{"formula": "Pb6S5Te", "sg": "P2/m", "case": "(110) surface, 7.3 Å film", "xc": "PBEsol", "electron affinity [eV]": 4.1}